r2SCAN+rVV10 predicts that initially bare tetragonal SrTiO3(001), SrO-ended, after replacing 9.9 O per nm² by S (surface area of 1.21 nm² per cell) (remark: from a provisional projection; the slab may be too thin; this coverage is unstable against its neighbours, or a lower structure was missed) has a mean ICOHP of the intact Sr–O back bonds before modification, for surface Sr bonded to 2 S of the added atoms of -0.54 eV and a mean ICOHP of the intact Sr–O back bonds after modification, for surface Sr bonded to 2 added S of -0.50 eV.
r2SCAN+rVV10 predicts that the initially bare surface of amorphous Al2O3 with sulfur replacing 0.9 oxygen atoms per square nanometer (surface area of 1.11 nm² per cell) (remark: from a provisional projection; one patch of a glass that a learned potential made) has a mean ICOHP of the intact Al–O back bonds before modification, for surface Al bonded to 1 S of the added atoms of -5.48 eV and a mean ICOHP of the intact Al–O back bonds after modification, for surface Al bonded to 1 added S of -5.47 eV.
r2SCAN+rVV10 gives (010)-oriented α-phase MoO3 (initially adsorbate-free) with 2 Cl substituted per O removed, at 5.4 O removed per nm² (surface area of 1.29 nm² per cell) (remark: a rebuilt layer, which a real surface needn't reach; from a provisional projection; the slab may be too thin) a mean Mo–O back-bond ICOHP on the unmodified surface (bonds that stay intact, surface Mo later lifted and bonded to 3 added Cl) of -5.96 eV and a post-modification average ICOHP of the intact back-bonds to O from a raised surface Mo coordinated to 3 added Cl of -6.21 eV.